- Cu2F8Ni [P21/c]: r2SCAN+U hole effective mass along b 2.0 mₑ, hole effective mass at 13° from the a axis 9.8 mₑ, hole mass 13° off the ab-plane normal 44 mₑ